Calculated properties

monoclinic Ca2Ni2Zn3 [No. 12] / r2SCAN / imaginary dielectric function ε2 (interband only) at 0.5 eV 94 / imaginary dielectric function ε2 (interband only) at 0.75 eV 52 / imaginary dielectric function ε2 (interband only) at 1 eV 28 / imaginary dielectric function ε2 (interband only) at 1.25 eV 18 / imaginary dielectric function ε2 (interband only) at 1.5 eV 13 / imaginary dielectric function ε2 (interband only) at 2 eV 11
monoclinic Y4SnSbSe2 [No. 10] / r2SCAN+rVV10 / C11 122 GPa / C12 37.4 GPa / C13 46.4 GPa / C22 120 GPa / C23 49.7 GPa / C33 111 GPa